Calculated properties

Calculations on N substituting for Se in ZrSnS3Se (P3m1) (1 in 4) with r2SCAN+D3(BJ) yield a ΔE$_{sub}$ of 2.54 eV. Calculations on BaPd2P2 (P4/mmm) with PBE yield a cell parameter a of 4.301 angstrom and a unit-cell parameter c of 5.689 angstrom. As measured, it has a = 4.256, c = 5.647 Å (CeMg2Si2 type, powder).